Calculated properties

According to scalar-relativistic LDA, a pair of neutral Te and I atoms in vacuum (lowest state found, E(AB) − E(A) − E(B)) (remark: not checked against measurements) has an interaction energy (2.4 Å apart) of -2.651 eV. According to scalar-relativistic r2SCAN, a pair of neutral Te and Pb atoms in vacuum (lowest state found, E(AB) − E(A) − E(B)) (remark: not checked against measurements) has an interaction energy (0.4 Å apart) of 9108.5 eV, an interaction energy (0.45 Å apart) of 6404.9 eV, an interaction energy (0.5 Å apart) of 4663.8 eV, an interaction energy (0.6 Å apart) of 2630.9 eV, an interaction energy (0.7 Å apart) of 1534.1 eV and an interaction energy (0.8 Å apart) of 935.2 eV.